Calculated properties

[r2SCAN, with a whole hole] N in P42/mnm: cross-section at the first peak of the N K edge with a whole hole = 12.064 Mb, first peak of the N K edge with a whole hole = 400.8 eV, first inflection of the N K edge with a whole hole = 400.5 eV, tallest peak of the N K edge with a whole hole = 400.8 eV